Simulation summary

[PET-OMat-S (machine-learned potential)] dhcp aluminum, (0001) in-plane biaxial strain of +2%: E_strained − E_unstrained = 4.538 meV atom⁻¹, average in-plane stress (tensile positive) = 1.879 GPa
[revPBE] ordered Sc0.5Ga0.5N [P-4m2, No. 115], uniaxial strain ∥ [100]: +3%: E_strained − E_unstrained = 6.288 meV atom⁻¹, σ_uniaxial (tensile > 0) = 4.836 GPa
[MEAM (force field)] Co3Pd [C2/m, No. 12], (001) in-plane biaxial strain of +0.75%: E_strained − E_unstrained = 2.271 meV atom⁻¹, average in-plane stress (tensile positive) = 3.782 GPa
[EAM (force field)] CuZr [Cm], +1% biaxial strain in the (001) plane, other dimensions held (remark: doubtful: it relaxed to a cell whose proportions differ from the given one's by over 8%): E_strained − E_unstrained = 3.467 meV atom⁻¹, average in-plane stress (tensile positive) = 3.041 GPa
[DFT (PBEsol)] PtNiSi2 [P21, No. 4], (001) in-plane biaxial strain of +2% (remark: doubtful): E_strained − E_unstrained = 6.602 meV atom⁻¹
[PET-MAD-S 1.6 (machine-learned potential)] K2TaNbO6 [P4mm, No. 99], +1.5% [100] uniaxial strain, lateral dimensions fixed: E_strained − E_unstrained = 2.970 meV atom⁻¹, σ_uniaxial (tensile > 0) = 4.853 GPa
[DFT (PBEsol)] In3AsSb2 [Imm2], -1.5% uniaxial strain along [100]: E_strained − E_unstrained = 1.460 meV atom⁻¹, σ_uniaxial (tensile > 0) = -0.939 GPa
[SevenNet-l3i5 (machine-learned potential)] FePt3 [P4/mmm, No. 123], +1.5% biaxial strain in (001), no Poisson relaxation: E_strained − E_unstrained = 12.47 meV atom⁻¹, average in-plane stress (tensile positive) = 8.378 GPa
[DFT (PBEsol)] baddeleyite-type hafnia, (001) in-plane biaxial strain of -1.5%: E_strained − E_unstrained = 7.348 meV atom⁻¹, average in-plane stress (tensile positive) = -6.814 GPa
[GFN1-xTB (tight binding)] ZrTi6N7 [C2/m, No. 12], (001) in-plane biaxial strain of -1.6%: E_strained − E_unstrained = 5.708 meV atom⁻¹, average in-plane stress (tensile positive) = -7.158 GPa
[PET-OMAD-S (machine-learned potential)] NiPtAg6Cu8 [Pm, No. 6], (010) in-plane biaxial strain of -2.4%: E_strained − E_unstrained = 11.29 meV atom⁻¹, average in-plane stress (tensile positive) = -5.500 GPa
[PET-OMAD-S (machine-learned potential)] TaNbC [P3m1, No. 156], uniaxial strain ∥ [0001]: +1.5%: E_strained − E_unstrained = 2.802 meV atom⁻¹, σ_uniaxial (tensile > 0) = 4.358 GPa
[PET-OMAD-S (machine-learned potential)] ZrTiN [Cmmm, No. 65], uniaxial strain ∥ [010]: -1%: E_strained − E_unstrained = 1.304 meV atom⁻¹, σ_uniaxial (tensile > 0) = -3.055 GPa
[PET-OMAD-S+D3(BJ) (machine-learned potential)] BiSbSe3, sheet, +1.5% biaxial strain in its plane: E_strained − E_unstrained = 2.626 meV atom⁻¹, average in-plane stress (tensile positive) = 0.981 N/m
[rigid-ion Morse (force field)] cubic BaSnO3 [Pm-3m], +3% biaxial strain in the (111) plane, other dimensions held: E_strained − E_unstrained = 27.09 meV atom⁻¹, average in-plane stress (tensile positive) = 9.597 GPa
[DFT (PBEsol)] ordered Ge1.5Si1.5N4 [P-6, No. 174], +3% [0001] uniaxial strain, lateral dimensions fixed (remark: doubtful): E_strained − E_unstrained = 13.92 meV atom⁻¹